Simulation summary

r2SCAN meta-GGA gives an ordered alloy with Cd on 1 of 8 Ga sites in GaAs (space group F-43m) (neutral Ga7CdAs8 cell of symmetry F-43m, in shear on (111) along [11-2], other stresses relaxed) a length of the most stretched Ga–As bond at 17.5% shear strain of 2.518 Å, a length of the most stretched Ga–As bond at 21% shear strain of 2.529 Å, a length of the most stretched Ga–As bond at 24.5% shear strain of 2.541 Å, a length of the most stretched Ga–As bond at 28% shear strain of 2.555 Å, a length of the most stretched Ga–As bond at 31.5% shear strain of 2.572 Å and a length of the most stretched Ga–As bond at 35% shear strain of 2.592 Å.